{"formula": "Nb6MoCr", "sg": "I4/mmm", "case": "(100) surface, 9.0 Å film", "xc": "SevenNet-0 (machine-learned potential)", "surface energy [J/m2]": 2.33}
{"formula": "Ta5Ru", "sg": "C2/m", "case": "(1 1 0) face, slab thickness = 9.2 Å", "xc": "r²SCAN+rVV10", "remark": "doubtful: it includes the strain energy of another functional's geometry", "surface energy [J/m2]": 3.32}
{"formula": "ThNCl", "sg": "P4/nmm", "case": "(100) surface, 12.1 Å film", "xc": "r²SCAN+D3(BJ)-ATM", "surface energy [J/m2]": 1.11}
{"formula": "Cs2SnCl4Br2", "sg": "I4/mmm", "case": "(1 0 0) face, slab thickness = 7.5 Å", "xc": "N12", "remark": "doubtful: it includes the strain energy of another functional's geometry", "surface energy [J/m2]": 0.04}
{"formula": "mu-Ta6Ni7", "case": "(10-11) face, slab thickness = 12.3 Å", "xc": "HISS", "remark": "doubtful: it includes the strain energy of another functional's geometry", "surface energy [J/m2]": 3.00}
{"formula": "SrPt2GaGe", "sg": "P4/nmm", "case": "(1 0 0) face, slab thickness = 4.3 Å", "xc": "PET-OMat-S (machine-learned potential)", "surface energy [J/m2]": 0.68}
{"formula": "Ta6Nb5", "sg": "C2/m", "case": "(0 0 1) face, slab thickness = 12.4 Å", "xc": "r2SCAN meta-GGA", "surface energy [J/m2]": 2.79}
{"formula": "Sr2Rh", "sg": "Fm-3m", "case": "(1 1 1) face, slab thickness = 8.3 Å", "xc": "SCAN+rVV10", "remark": "doubtful: it includes the strain energy of another functional's geometry", "surface energy [J/m2]": 0.56}
{"formula": "TaPt2Si3", "sg": "Pmc2_1", "case": "(1 1 0) face, slab thickness = 10.0 Å", "xc": "r²SCAN+SOC", "remark": "doubtful: it includes the strain energy of another functional's geometry", "surface energy [J/m2]": 1.92}
{"formula": "Au8Zn2Sn", "sg": "C2/m", "case": "(110) surface, 7.7 Å film", "xc": "mBEEF", "remark": "doubtful: it includes the strain energy of another functional's geometry", "surface energy [J/m2]": 0.69}
{"formula": "ordered Cd0.5Hg0.5Te", "sg": "Pnma", "case": "(0 0 1) face, slab thickness = 18.0 Å", "xc": "PET-MAD-S 1.6 (machine-learned potential)", "surface energy [J/m2]": 0.04}
{"formula": "Ba8La", "sg": "I4/mmm", "case": "(1 0 0) face, slab thickness = 12.6 Å", "xc": "r2SCAN meta-GGA", "surface energy [J/m2]": 0.40}
{"formula": "MgGaNO", "sg": "Pca21", "case": "(100) surface, 5.6 Å film", "xc": "HSE06 hybrid DFT", "surface energy [J/m2]": 1.51}
{"formula": "Zr2AlSi2", "sg": "Immm", "case": "(1 0 0) face, slab thickness = 7.7 Å", "xc": "r2SCAN meta-GGA", "surface energy [J/m2]": 1.84}
{"formula": "Co3Ni2Ag", "sg": "P-6m2", "case": "(11-20) face, slab thickness = 7.6 Å", "xc": "r2SCAN meta-GGA", "surface energy [J/m2]": 1.80}
{"formula": "ScPtCu", "sg": "I4mm", "case": "(1 0 0) face, slab thickness = 8.4 Å", "xc": "WC", "remark": "doubtful: it includes the strain energy of another functional's geometry", "surface energy [J/m2]": 2.08}
{"formula": "CuNiO2", "sg": "C2/m", "case": "(1 0 0) face, slab thickness = 7.2 Å", "xc": "r²SCAN+rVV10", "remark": "doubtful", "surface energy [J/m2]": 1.02}
{"formula": "VSn2", "sg": "I4/mcm", "case": "(100) surface, 10.0 Å film", "xc": "r2SCAN meta-GGA", "surface energy [J/m2]": 1.59}
{"formula": "Mg2ScSn3", "sg": "Cmmm", "case": "(1 0 0) face, slab thickness = 6.7 Å", "xc": "r²SCAN+D3(BJ)-ATM", "surface energy [J/m2]": 0.81}
{"formula": "TiPd3", "sg": "I4/mmm", "case": "(1 0 0) face, slab thickness = 3.9 Å", "xc": "MACE-MPA-0 (machine-learned potential)", "surface energy [J/m2]": 1.55}
{"formula": "Ti2Sn", "sg": "P63/mmc", "case": "(10-10) surface, 8.1 Å film", "xc": "r2SCAN meta-GGA", "surface energy [J/m2]": 1.78}
{"formula": "AgZnGaTe3", "sg": "Cm", "case": "(0 1 0) face, slab thickness = 6.5 Å", "xc": "MACE-MPA-0+D3(BJ) (machine-learned potential)", "surface energy [J/m2]": 0.41}
{"formula": "Ba3Sc2Bi4", "sg": "C2/m", "case": "(0 1 0) face, slab thickness = 4.9 Å", "xc": "DFT (PBEsol)", "surface energy [J/m2]": 0.62}
{"formula": "ZrNb2MoN4", "sg": "P3m1", "case": "(11-20) surface, 7.5 Å film", "xc": "optPBE-vdW", "remark": "doubtful: it includes the strain energy of another functional's geometry", "surface energy [J/m2]": 2.20}